Computed values

crystal	symmetry	system	theory	remark	result
zincblende gallium arsenide	F-43m	arsenic–zinc complex (AsGa–ZnGa), charge -1, atom: As with 4 As at 2.53 to 2.61 Å, part of the defect	PBEsol ΔSCF on r2SCAN geometries	such values missed their lab check; one k-point can split like atoms by about 0.3 eV; less sure, as charge may have moved towards the hole	core-level As 3d binding-energy shift (relative to the perfect crystal) 0.42 eV
CuAu-I ordered GaInAs2	-	silicon–vacancy complex (SiGa–VAs), In and Ga in alternate (001) planes (the real alloy is mostly random), charge 0, atom: As with 1 Si at 2.47 Å, 1 Ga at 2.49 Å and 2 In at 2.63 to 2.64 Å, 2.5 Å from the defect	r2SCAN ΔSCF	such values missed their lab check; one k-point can split like atoms by about 0.3 eV	core-level As 3d binding-energy shift (relative to the perfect crystal) 0.05 eV; initial-state part of the As 3d shift (relative to the perfect crystal) 0.10 eV; final-state (screening) part of the As 3d shift (relative to the perfect crystal) -0.05 eV
4H-silicon carbide	-	arsenic–beryllium complex (AsSi–BeSi), 4H polytype, charge -1, on the Si site with 4 C at 1.89 to 1.90 Å, atom: As with 4 C at 1.88 to 1.95 Å, part of the defect	r2SCAN ΔSCF	such values missed their lab check	core-level As 3d binding-energy shift (relative to As on Si's site at charge +1) -0.96 eV; initial-state part of the As 3d shift (relative to As on Si's site at charge +1) -0.95 eV; final-state (screening) part of the As 3d shift (relative to As on Si's site at charge +1) -0.01 eV